First-principles data

r2SCAN gives an O vacancy with 2 N in place of 2 O beside it near the interface of amorphous SiO2 on amorphous InGaZnO4 (0.3 Å into the amorphous SiO2 from interface 1) (remark: one site in one model; a metastable level in HSE06; the defect moves or rebonds away from this site; includes a wider rearrangement of the stack; the same calculation in HSE06 missed its lab check) a defect level (+1/0) above EV of a-InGaZnO4 of 0.37 eV. HSE06 gives substitutional Zn on an Al site near the amorphous Al2O3/amorphous InGaZnO4 interface (z = 0.9 Å into a-Al2O3 (z = 0 at interface 1), bonding neighbors: 4 O) (remark: one site in one model; a metastable level; includes a wider rearrangement of the stack; involves a charge at which the stack's own anions bond to each other; not converged with the cell's size; this method missed its lab check) a defect level (+1/0) above EV of a-InGaZnO4 of 1.35 eV, a (+1/0) charge transition level below the CBM of amorphous InGaZnO4 of 1.27 eV, a defect level (+1/0) above EV of a-Al2O3 of 1.00 eV and a (+1/0) charge transition level below the CBM of amorphous Al2O3 of 4.44 eV.